First-principles data

Compound & Symmetry & System & Method & Remark & Result \\
\hline
half-Heusler YNiBi & - & Se_Bi, 1 in 8 & PBEsol & - & calculated energy gap between occupied and unoccupied states 0.000 eV \\
Sb4Se3Te3 & C2/m & Cl substituting for Se (3-fold site), 8.33% Cl & revPBE+D3(BJ) & - & calculated energy gap between occupied and unoccupied states 0.000 eV \\
ordered InAs0.25Sb0.75 & Amm2, orthorhombic & Cd_In (next to 2 As and 2 Sb), 6.25% Cd & SCAN & - & calculated energy gap between occupied and unoccupied states 0.000 eV \\
ordered Si0.5Ge0.5 & Imm2, orthorhombic & under -1% of biaxial strain in the (001) plane ({100} on the underlying tetragonal axes) & PBEsol & - & calculated energy gap between occupied and unoccupied states 0.000 eV \\
cadmium oxide (CdO) & Imm2, orthorhombic & Cu_i[0], under -1% of biaxial strain in the (110) plane, 32-atom cell & PBE & - & calculated energy gap between occupied and unoccupied states 0.000 eV \\
Bi4S3Te3 & P-1 & neutral Bi vacancy (site 1 of 2), 30-atom cell & HSE03 & - & calculated energy gap between occupied and unoccupied states 0.344 eV; total spin moment m_s of the cell 1 μ_B; largest local spin magnetic moment μ_spin 0.293 μ_B \\
Sb2SeTe2 & R3m, rhombohedral & Te_i[0], 35-atom cell & PBE+D3(BJ) & - & calculated energy gap between occupied and unoccupied states 0.000 eV \\
tetragonal palladium oxide & P4_2/mmc, tetragonal & - & PBE & - & calculated energy gap between occupied and unoccupied states 0.000 eV \\
SnSi5Ge6 & P3m1 & neutral Ge vacancy (site 5 of 6), 48-atom cell & B3LYP & doubtful: the moment doesn't fit the electron count, so bands are partly filled on this k-mesh & calculated energy gap between occupied and unoccupied states 0.000 eV; total spin moment m_s of the cell 0.983 μ_B; largest local spin magnetic moment μ_spin 0.118 μ_B \\
ordered Sn0.5Si0.5C & P3m1, trigonal & v_C[0] (site 1 of 6), 36-atom cell & PBE & doubtful: the moment doesn't fit the electron count, so bands are partly filled on this k-mesh & calculated energy gap between occupied and unoccupied states 0.000 eV \\
CdSiN2 & R3m, rhombohedral & - & PBE & - & calculated energy gap between occupied and unoccupied states 0.000 eV \\
Ge5Si & Cm, monoclinic & v_Ge[0] (next to 3 Ge and 1 Si), 30-atom cell & optB88-vdW & - & calculated energy gap between occupied and unoccupied states 0.000 eV \\